Simulation summary

## Si$_{52}$N$_{56}$H$_{16}$ model of Si-rich a-SiN:H with 13% hydrogen content, reaction Si-H + NH3 → Si-NH2 + H2 of one molecule with one Si-H bond, averaged over 3 representative bonds
r2SCAN on r2SCAN+rVV10 geometries results
remark: barely checked against measurements; the glass is a bond-switching model; probably about 0.2 eV too low, to judge by coupled cluster on molecules; at some sites a higher saddle may lie on the way
transition-state energy (relative to the free gas and the empty glass): 1.72 eV

## rock-salt NZr [Fm-3m], defect pair of a vacant zirconium site and a nickel dopant on a zirconium site, in the energetically most favorable arrangement on its migration route
r²SCAN results
remark: a rival form or path lies close; not checked against measurements
relaxation volume: -3.8 Å³

## ZB InP, defect pair of a selenium dopant on a phosphorus site and antisite phosphorus on the indium sublattice, global-minimum configuration found for each charge state
HSE results
lowest principal value of the elastic dipole (positive if it expands the crystal) (charge +1, Fermi level at the valence band top): -5.9 eV
middle principal value of the elastic dipole (positive if it expands the crystal) (charge +1, Fermi level at the valence band top): -5.9 eV
highest principal value of the elastic dipole (positive if it expands the crystal) (charge +1, Fermi level at the valence band top): 11.2 eV

## Co(CO)$_3$ adsorbed on N-precovered (5.4 nm⁻²) Si-terminated CoSi$_2$(111), periodic surface cell of 1.12 square nanometres
r2SCAN+rVV10//rev-vdW-DF2 results
remark: the same calculation in rev-vdW-DF2 missed its lab check on clean surfaces; the surface itself rearranges; the layer has a lower arrangement that the search missed; may include a further rebuilding of the surface; the layer is metastable
formation energy (against Co(s), CH4(g), H2O(g) and H2(g)): 4.67 eV

## Si(100)-(2×1) with every dimer capped by one OH and one H, the OH groups aligned on one side of the row, S atom (in COS; bonded to C) of reacted COS (inserted into a surface Si-Si bond), 0.85 nm⁻² coverage
r2SCAN ΔSCF on r2SCAN+rVV10 geometries results
remark: its lab check passed, but had no case like this; the surface is metastable, as it has a lower form; other products may be lower; less sure, as electrons probably drifted into a level that the hole pulls down
core-level S 2p3/2 binding energy (from the vacuum level of the adsorbate-free surface, calibrated to one measured line): 166.15 eV

## ordered Ga$_{0.75}$Al$_{0.25}$P [P-43m], silicon dopant on a phosphorus site, alloy with an ordered atomic arrangement
r2SCAN with HSE06 band edges results
remark: not converged with the cell's size; this method missed its lab check
transition level above valence band (0/-1): 0.32 eV
transition level below conduction band (0/-1): 1.97 eV

## bare β-Si$_3$N$_4$ (10-10) surface, surface N atom (bonded to H and 2 Si; donating an H bond to N; level with the adsorbate-free surface's top heavy atom) beside reacted aniline (split into C6H6N (on Si) and H (on N)), 0.76 nm⁻² coverage
r2SCAN ΔSCF on r2SCAN+rVV10 geometries results
remark: its lab check passed, but had no case like this; other products may be lower
core-level N 1s binding energy (from the vacuum level of the adsorbate-free surface, calibrated to one measured line): 403.28 eV
core-level N 1s binding-energy shift (relative to the substrate's own line): -0.23 eV
initial-state part of the N 1s shift (relative to the substrate's own line): -0.59 eV
final-state (screening) part of the N 1s shift (relative to the substrate's own line): 0.36 eV

## amorphous indium gallium zinc oxide with an atomic ratio of In:Ga:Zn = 2:3:1, Ga atom (neighbours O at 1.84, 1.86 and 1.93 Å; H at 1.58 Å; nearest metal In at 2.90 Å; 1.58 Å from the defect) at an O vacancy with one H 6.0 Å away (charge -1; as H on metal; the missing O was bonded to 1 In and 2 Ga; the metals nearest to the vacant site are In at 2.0 Å, Zn at 2.3 Å, Ga at 2.5 Å, Ga at 3.0 Å and In at 3.1 Å)
r2SCAN ΔSCF results
remark: not checked against measurements; a learned potential made the glass; it may ionize in a larger cell; metals trap two of the electrons, and in HSE06 such forms are almost never as stable as charge +1; without the cell's charged background, about 0.2 eV higher per unit of positive charge
core-level Ga 2p binding-energy shift (relative to its element's mean in the defect-free film): 0.15 eV

## 4H-CSi [P6$_3$mc], vanadium dopant on a silicon site, 4H polytype, charge -1, spin 1, on the quasi-cubic site of Si, about C3v symmetry, nucleus: Si with 4 C at 1.84 to 1.90 Å, 3.09 Å from the atom with the most spin, mean of 6 alike
PBEsol on HSE06 geometries results
remark: the isotropic part lacks core polarization
isotropic ²⁹Si hyperfine coupling a: -23.3 MHz
axial ²⁹Si hyperfine coupling b (A∥ = a + 2b): -0.96 MHz

## clean monoclinic HfO$_2$(-111), reaction TiCl3* → TiCl2* + Cl* (further dissociation; following TiCl4 → TiCl3* + Cl*; the grafted Ti is bonded to two O of the surface), 1.31 nm² simulation cell
ωB97M-V//r2SCAN+rVV10 results
remark: not checked against measurements
activation barrier: 0.08 eV
reverse barrier: 0.21 eV

## O/Ge(100) at a coverage of 0.8 nm⁻² (substrate initially bare with p(2×2) buckled dimers), recoil ejection of O from the surface, outermost O atom with 2 O-Ge bonds to the surface, recoil along the outward surface normal, 1.28 nm² cell, 0 K
HSE06 on r2SCAN geometries results
remark: the same calculation in r2SCAN missed its lab check on differences between elements' cohesive energies
frozen-atom removal energy (to take neutral O far away with every atom frozen): 5.88 eV

## RuAl [Pm-3m], in tension along [210], other stresses relaxed
r²SCAN results
transverse strain (perpendicular to the load and to [001], at 1% tensile strain): -0.2 %
transverse strain (perpendicular to the load and to [001], at 2.5% tensile strain): -0.5 %
transverse strain (perpendicular to the load and to [001], at 5% tensile strain): -1.0 %
transverse strain (perpendicular to the load and to [001], at 7.5% tensile strain): -1.5 %
transverse strain (perpendicular to the load and to [001], at 10% tensile strain): -2.0 %
transverse strain (perpendicular to the load and to [001], at 12.5% tensile strain): -2.6 %